First-principles data

compound; system; theory; remark; result
Sb-doped Nb(110) (one substitutional dopant, site 4.6 Å below the surface); -; BEEF-vdW on rescaled rev-vdW-DF2 geometries; the same calculation in rev-vdW-DF2 missed its lab check on pure metals; substitutional impurity formation energy (μ_Sb set by gaseous SbH₃ minus 3/2 H₂, μ_Nb by bulk solid Nb) -2.13 eV
platinum replacing one silicon atom 2.8 Å beneath the C54-phase TiSi₂(131) surface terminated by silicon and titanium; c > b > a cell setting; rev-vdW-DF2; this method missed its lab check on pure metals; "Pt-for-Si substitution energy vs. solid platinum and silicon 0.27 eV; segregation energy E_seg with respect to the same type of site at a depth of 4.6 Å (negative if this site is favoured) -0.48 eV"
substitutional Sn at the Si site 1.4 Å below the Si-terminated (011) surface of MnP-type RhSi; lattice constants ordered b < a < c, tin displaced from the site upon relaxation; r2SCAN+rVV10 on rescaled rev-vdW-DF2 geometries; the same calculation in rev-vdW-DF2 missed its lab check on pure metals; "E_f(Sn_Si) with μ_Sn from solid α-Sn and μ_Si from solid Si 1.41 eV; segregation energy E_seg with respect to the same type of site at a depth of 4.2 Å (negative if this site is favoured) -0.24 eV"
Ta in place of one Al atom 1.1 Å below the Al-terminated Al3Ti(110) surface; -; BEEF-vdW on rescaled rev-vdW-DF2 geometries; the same calculation in rev-vdW-DF2 missed its lab check on pure metals; "Ta-for-Al substitution energy vs. solid tantalum and aluminum 0.66 eV; segregation energy E_seg with respect to the same type of site at a depth of 4.0 Å (negative if this site is favoured) 0.03 eV"
substitutional Mo at the Ru site 0.2 Å below the Ru/Si-terminated (110) surface of CsCl-type RuSi; -; rev-vdW-DF2; this method missed its lab check on pure metals; "Mo-for-Ru substitution energy vs. solid molybdenum and ruthenium 0.96 eV; segregation energy E_seg with respect to the same type of site at a depth of 4.2 Å (negative if this site is favoured) -0.14 eV"
N in place of one Ta atom 0.9 Å below the N-terminated ε-TaN(10-11) surface; N does not stay on-site when relaxed; rev-vdW-DF2; "this method missed its lab check on pure metals; metastable, as a structure with a displaced host atom lies over 1 eV lower"; "substitutional impurity formation energy (μ_N set by gaseous NH₃ minus 3/2 H₂, μ_Ta by bulk solid Ta) 4.11 eV; segregation energy E_seg with respect to the same type of site at a depth of 3.3 Å (negative if this site is favoured) -1.81 eV"
lanthanum in place of an tantalum atom in amorphous Ru₅₀Ta₅₀; avg. over sites; PBEsol on r2SCAN geometries; "not checked against measurements; a learned potential made the glass; only 2 sites gave a value"; substitutional formation energy referenced to bulk La and bulk Ta 1.83 eV
Cu in place of one Ni atom 0.1 Å below the Ni/Si-terminated NiSi(010) surface; axes b < a < c; RPBE on rescaled rev-vdW-DF2 geometries; the same calculation in rev-vdW-DF2 missed its lab check on pure metals; "substitution energy of Cu for Ni relative to solid Cu and ferromagnetic bulk Ni 0.59 eV; segregation energy E_seg with respect to the same type of site at a depth of 5.0 Å (negative if this site is favoured) -0.67 eV"
Ge in place of one Si atom in the top plane of the Si-terminated NbSi2(10-12) surface; -; RPBE on rescaled rev-vdW-DF2 geometries; the same calculation in rev-vdW-DF2 missed its lab check on pure metals; "Ge-for-Si substitution energy vs. solid germanium and silicon -0.15 eV; segregation energy E_seg with respect to the same type of site at a depth of 4.1 Å (negative if this site is favoured) -0.61 eV"
single Cl-for-Ru substitution 4.2 Å under the mixed Al–Ru termination of RuAl(110); -; r2SCAN+rVV10 on rescaled rev-vdW-DF2 geometries; "the same calculation in rev-vdW-DF2 missed its lab check on pure metals; the slab may have a lower magnetic state"; substitution energy of Cl for Ru (Cl referenced to gas-phase HCl minus ½ H₂, Ru to solid Ru) 3.56 eV
Ni in place of one Mo atom 5.0 Å below the Si-terminated tetragonal MoSi2(112) surface; -; rev-vdW-DF2; this method missed its lab check on pure metals; substitutional incorporation energy of Ni from its ferromagnetic elemental solid, with the displaced Mo placed in solid Mo 1.83 eV
Zn-doped Rh(110) (one substitutional dopant, site 1.2 Å below the surface); -; rev-vdW-DF2; this method missed its lab check on pure metals; "Zn-for-Rh substitution energy vs. solid zinc and rhodium -0.68 eV; segregation energy E_seg with respect to the same type of site at a depth of 5.2 Å (negative if this site is favoured) -0.21 eV"
single Zn-for-Ni substitution 0.2 Å under the mixed Al–Ni termination of NiAl(110); -; rev-vdW-DF2; this method missed its lab check on pure metals; "substitution energy of Zn for Ni relative to solid Zn and ferromagnetic bulk Ni 0.42 eV; segregation energy E_seg with respect to the same type of site at a depth of 4.2 Å (negative if this site is favoured) -1.11 eV"
substitutional Ta atom in the top layer of Ir(111); -; r2SCAN+rVV10 on rescaled rev-vdW-DF2 geometries; the same calculation in rev-vdW-DF2 missed its lab check on pure metals; "Ta-for-Ir substitution energy vs. solid tantalum and iridium -2.14 eV; segregation energy E_seg with respect to the same type of site at a depth of 4.4 Å (negative if this site is favoured) 0.25 eV"
Ag in place of one Mo atom 4.0 Å below the stepped Mo(321) surface; -; RPBE on rescaled rev-vdW-DF2 geometries; the same calculation in rev-vdW-DF2 missed its lab check on pure metals; Ag-for-Mo substitution energy vs. solid silver and molybdenum 1.92 eV
N substituting for one Si atom at a depth of 2.7 Å in Si-terminated IrSi(011); lattice constants ordered b < a < c, nitrogen displaced from the site upon relaxation; BEEF-vdW on rescaled rev-vdW-DF2 geometries; the same calculation in rev-vdW-DF2 missed its lab check on pure metals; "substitutional impurity formation energy (μ_N set by gaseous NH₃ minus 3/2 H₂, μ_Si by bulk solid Si) 4.55 eV; segregation energy E_seg with respect to the same type of site at a depth of 4.5 Å (negative if this site is favoured) -0.64 eV"